Calculated properties

Calculations on the reaction TiCl4 → TiCl4* (between the inhibitors) at a full inhibitor layer of bis(dimethylamino)dimethylsilane (bound by SiMe2(NMe2)2 → SiC6H17N2* + ½ H2; 1.9 per nm²) on bare ruthenium(0001) (in-plane cell area 1.57 nm², pressure of the gas 10 Pa) with transition-state theory on rev-vdW-DF2//r2SCAN+rVV10 (remark: not checked against measurements; from a constrained structure, not a true saddle; the inhibitors move aside, over an unknown barrier; the top may be a constrained point on the way into the layer; with estimated vibrations) yield a log10 of the reaction probability per collision (250 °C) of -1.1.
With transition-state theory on r2SCAN+rVV10, we obtain for the reaction Hf(NMe2)4 → HfC8H24N4(H)* (in which the surface's O-H bond parts, with what it took from the surface in brackets; Hf(NMe2)4 = tetrakis(dimethylamido)hafnium) at a full inhibitor layer of benzoic acid (bound by PhCOOH + OH* → C7H5O2* + H2O; 5.0 per nm²) on amorphous HfO2 film surface with an areal OH density of 6.7/nm² (in-plane cell area 1.19 nm², pressure of the gas 10 Pa) (remark: not checked against measurements; a surface atom is drawn up, over an unknown barrier; from a constrained structure, not a true saddle; one patch of a glass that a learned potential made; with estimated vibrations) a Arrhenius activation energy of the reaction from the adsorbed state (250 °C) of 3.95 eV, a log10 of the prefactor of the reaction from the adsorbed state in s⁻¹ (250 °C) of 9.9, a log10 of the rate constant of the reaction from the adsorbed state in s⁻¹ (250 °C) of -28.2 and a log10 of the reaction probability per collision (250 °C) of -41.3.
With transition-state theory on rev-vdW-DF2//r2SCAN+rVV10, we obtain for SiH3(NSi2H6) adsorbed on a full inhibitor layer of butanethiol (bound by BuSH → C4H9S* + ½ H2; 5.6 per nm²), less one molecule per cell, on clean TiN(100) (in-plane cell area 1.78 nm², pressure of the gas 10 Pa) (remark: not checked against measurements; its electronic state is in doubt; the reference layer relaxed to a lower form; with estimated vibrations) a log10 of the equilibrium fractional coverage by the intact molecule, ignoring reactions (250 °C) of -9.2.
Calculations on the reaction [C4H9S]* + Hf(MeCp)2Me2 → Me* + [C4H9S]Hf(MeCp)2Me (Hf(MeCp)2Me2 = dimethylbis(methylcyclopentadienyl)hafnium) at a full inhibitor layer of butanethiol (bound by BuSH → C4H9S* + ½ H2; 6.1 per nm²) on bare copper(111) (in-plane cell area 1.48 nm², pressure of the gas 10 Pa) with transition-state theory on r2SCAN+rVV10 (remark: not checked against measurements; a structure isn't fully relaxed; a surface atom is drawn up, over an unknown barrier; an inhibitor lifts off the surface, over an unknown barrier; from a constrained structure, not a true saddle; its electronic state is in doubt; with estimated vibrations) yield a log10 of the prefactor of the reaction from the adsorbed state in s⁻¹ (250 °C) of 12.2 and a log10 of the rate constant of the reaction from the adsorbed state in s⁻¹ (250 °C) of -28.7.
With optB88-vdW//r2SCAN+rVV10, we obtain for the reaction O-H* + Mn(iPr-amd)2 → O-Mn(iPr-amd)* + HiPr-amd (Mn(iPr-amd)2 = bis(N,N'-diisopropylacetamidinato)manganese) at a full inhibitor layer of (dimethylamino)trimethylsilane (bound by SiMe3(NMe2) + H* → SiC3H9* + C2H7N; 0.7 per nm²) on model SiOCH: methylated a-SiO2, 2.8 Si-CH3 nm⁻², 1.4 OH nm⁻² (1.45 nm² periodic slab model) (remark: not checked against measurements; from a constrained structure, not a true saddle; one patch of a glass that a learned potential made; the slab may have a lower form) a transition-state energy (relative to the separated reactants) of -1.11 eV and an activation barrier (from the adsorbed state) of 0.30 eV.
Calculations on the reaction MoCl5 → MoCl4* + Cl* at a full inhibitor layer of butanethiol (bound by BuSH → C4H9S* + ½ H2; 5.3 per nm²), less one molecule per cell, on W(110), with half a layer of O in threefold hollows (2×1) (1.70 nm² cell) with r2SCAN+rVV10 (remark: an unconfirmed saddle; the reference layer relaxed to a lower form) yield a Bader charge of the reacting W atom at the transition state of 0.52 e, a Bader charge of the reacting Mo atom at the transition state of 1.85 e and a Bader charge of the reacting Cl atom at the transition state of -0.61 e.